compound & system & theory & remark & result \\
\hline
a shorted capacitor of polar (Pca21) Hf0.5Zr0.5O2 (001) between O-ended IrO2(100) electrodes & 8 cation planes thick, ordered alloy, rutile IrO2 strained to fit the film, abrupt single-domain model, polarization counted from cubic fluorite, with 1/2 O removed for each outermost cation at its top interface, at the bottom electrode & RPBE on r2SCAN+rVV10 geometries & the same calculation in r2SCAN+rVV10 missed its lab check; an electrode reconstructed; includes any change in the interface's bonding & change in the electron barrier on polarization switching (pointing away from the electrode minus toward it) 2.04 eV \\
orthorhombic (Pca2_1) HfO₂(111) ferroelectric capacitor with Ru(0001) electrodes at zero bias & 6 cation planes thick, hcp Ru strained to fit the film, abrupt single-domain model, polarization counted from cubic fluorite, with 1/2 O removed for each outermost cation at its top interface, at the top electrode & PBEsol on r2SCAN+rVV10 geometries & the same calculation in r2SCAN+rVV10 missed its lab check; includes any change in the interface's bonding & change in the electron barrier on polarization switching (pointing away from the electrode minus toward it) 0.08 eV \\
polar orthorhombic Hf₀.₅Zr₀.₅O₂(111) thin film (space group Pca2_1) with platinum (111) top and bottom electrodes shorted together & 6 cation planes thick, ordered alloy, fcc Pt strained to fit the film, abrupt single-domain model, polarization counted from cubic fluorite, with 1/2 O added for each outermost cation at its top interface, at the bottom electrode & PBEsol with a finer k-mesh on r2SCAN+rVV10 geometries & the same calculation in r2SCAN+rVV10 missed its lab check; an electrode reconstructed; includes any change in the interface's bonding & change in the electron barrier on polarization switching (pointing away from the electrode minus toward it) 0.19 eV \\
orthorhombic (Pca2_1) Hf₀.₅Zr₀.₅O₂(001) ferroelectric capacitor with Mo(110) electrodes at zero bias & 8 cation planes thick, ordered alloy, bcc Mo strained to fit the film, abrupt single-domain model, polarization counted from cubic fluorite, with Hf in place of all the outermost cations at its top interface, at the bottom electrode & RPBE on r2SCAN+rVV10 geometries & the same calculation in r2SCAN+rVV10 missed its lab check; includes any change in the interface's bonding & change in the electron barrier on polarization switching (pointing away from the electrode minus toward it) -0.06 eV \\
a shorted capacitor of polar (Pca21) Hf0.5Zr0.5O2 (001) between W(110) electrodes & 8 cation planes thick, ordered alloy, bcc W strained to fit the film, abrupt single-domain model, polarization counted from cubic fluorite, with Hf in place of all the outermost cations at its top interface, at the top electrode & r2SCAN+rVV10 & this method missed its lab check; includes any change in the interface's bonding & change in the electron barrier on polarization switching (pointing away from the electrode minus toward it) -0.49 eV; effective screening length -0.036 Å \\
a shorted capacitor of polar (Pca21) ZrO2 (001) between Re(0001) electrodes & 8 cation planes thick, hcp Re strained to fit the film, abrupt single-domain model, polarization counted from cubic fluorite & LDA on r2SCAN+rVV10 geometries & the same calculation in r2SCAN+rVV10 missed its lab check; the electrode is strained by up to 6.0%; includes any change in the interface's bonding & change in the electron barrier on polarization switching (pointing away from the electrode minus toward it) -0.81 eV \\
a shorted capacitor of polar (Pca21) ZrO2 (001) between Ti-ended TiN(111) electrodes & 8 cation planes thick, rock-salt TiN strained to fit the film, abrupt single-domain model, polarization counted from cubic fluorite, with 1/2 N added for each outermost cation at its top interface, at the bottom electrode & TASK on r2SCAN+rVV10 geometries & the same calculation in r2SCAN+rVV10 missed its lab check; a band edge is near the Fermi level in r2SCAN+rVV10, so carriers may spill into the film; electrons in the film probably pin an interface's barrier; includes any change in the interface's bonding & change in the electron barrier on polarization switching (pointing away from the electrode minus toward it) 0.89 eV \\
wurtzite-phase Al₀.₆₇Sc₀.₃₃N(0001) layer between two molybdenum (110) contacts held at the same potential & 8 cation planes thick, ordered alloy with zigzag chains of the rarer cation, bcc Mo strained to fit the film, abrupt single-domain model, with Nb in place of the metal of the electrode's first plane at its top interface, at the top electrode & RPBE on r2SCAN+rVV10 geometries & the same calculation in r2SCAN+rVV10 missed its lab check; includes any change in the interface's bonding & change in the electron barrier on polarization switching (pointing away from the electrode minus toward it) -0.63 eV \\
orthorhombic (Pca2_1) ZrO₂(111) ferroelectric capacitor with Ru(0001) electrodes at zero bias & 6 cation planes thick, hcp Ru strained to fit the film, abrupt single-domain model, polarization counted from cubic fluorite, with 1/2 O removed and 1/2 N added for each outermost cation at its top interface, at the top electrode & PBEsol with a finer k-mesh on r2SCAN+rVV10 geometries & the same calculation in r2SCAN+rVV10 missed its lab check; includes any change in the interface's bonding & change in the electron barrier on polarization switching (pointing away from the electrode minus toward it) 0.08 eV \\
orthorhombic (Pca2_1) Hf₀.₅Zr₀.₅O₂(111) ferroelectric capacitor with Ru(0001) electrodes at zero bias & 6 cation planes thick, ordered alloy, hcp Ru strained to fit the film, single domain, polarization counted from cubic fluorite, with Ga in place of all the outermost cations and 1/2 O removed for each outermost cation at its top interface, at the top electrode & PBEsol on r2SCAN+rVV10 geometries & the same calculation in r2SCAN+rVV10 missed its lab check; an interface reacted; includes any change in the interface's bonding & change in the electron barrier on polarization switching (pointing away from the electrode minus toward it) -0.46 eV \\
a shorted capacitor of polar (Pca21) HfO2 (111) between V(111) electrodes & 6 cation planes thick, bcc V strained to fit the film, abrupt single-domain model, polarization counted from cubic fluorite & RPBE on r2SCAN+rVV10 geometries & the same calculation in r2SCAN+rVV10 missed its lab check; an electrode reconstructed; includes any change in the interface's bonding & change in the electron barrier on polarization switching (pointing away from the electrode minus toward it) -0.16 eV \\
orthorhombic (Pca2_1) HfO₂(001) ferroelectric capacitor with Zr(0001) electrodes at zero bias & 8 cation monolayers, misfit taken up by straining the hcp Zr, atomically abrupt interfaces, no domain walls, polarization referred to the cubic fluorite structure & RPBE on r2SCAN+rVV10 geometries & the same calculation in r2SCAN+rVV10 missed its lab check; the electrode is strained by up to 7.1%; an electrode reconstructed; includes any change in the interface's bonding & change in the electron barrier on polarization switching (pointing away from the electrode minus toward it) -0.24 eV \\
orthorhombic (Pca2_1) HfO₂(001) ferroelectric capacitor with W(110) electrodes at zero bias & 8 cation planes thick, bcc W strained to fit the film, abrupt single-domain model, polarization counted from cubic fluorite, with 1/2 O removed and 1/2 N added for each outermost cation at its top interface, at the top electrode & RPBE on r2SCAN+rVV10 geometries & the same calculation in r2SCAN+rVV10 missed its lab check; includes any change in the interface's bonding & change in the electron barrier on polarization switching (pointing away from the electrode minus toward it) 0.37 eV \\
shorted capacitor of polar (Pca21) ZrO2 (001) on Ti-ended TiN(111) and under Mo(110) & 8 cation planes thick, rock-salt TiN and bcc Mo strained to fit the film, abrupt single-domain model, polarization counted from cubic fluorite, at the bottom electrode & LDA on r2SCAN+rVV10 geometries & the same calculation in r2SCAN+rVV10 missed its lab check; a band edge is near the Fermi level in r2SCAN+rVV10, so carriers may spill into the film; electrons in the film probably pin an interface's barrier; includes any change in the interface's bonding & change in the electron barrier on polarization switching (pointing away from the electrode minus toward it) 0.51 eV \\
short-circuited TaN(111)/Hf₀.₅Zr₀.₅O₂(001)/TaN(111) capacitor with a polar Pca2_1 film and Ta-terminated electrodes & 8 cation monolayers, chemically ordered, rocksalt TaN epitaxially strained to the ferroelectric, atomically sharp interfaces, monodomain, P referenced to the Fm-3m fluorite phase & r2SCAN+rVV10 & this method missed its lab check; an electrode reconstructed; includes any change in the interface's bonding & change in the electron barrier on polarization switching (pointing away from the electrode minus toward it) -0.83 eV; effective screening length -0.058 Å \\
wurtzite-phase Al₀.₆₇Sc₀.₃₃N(0001) layer between two niobium (111) contacts held at the same potential & thickness 8 cation layers, zigzag-chain ordering of the minority cation, bcc-Nb strained to the film's in-plane lattice, single domain, abrupt interfaces & LDA on r2SCAN+rVV10 geometries & the same calculation in r2SCAN+rVV10 missed its lab check; the electrode is strained by up to 5.3%; includes any change in the interface's bonding & change in the electron barrier on polarization switching (pointing away from the electrode minus toward it) 0.23 eV \\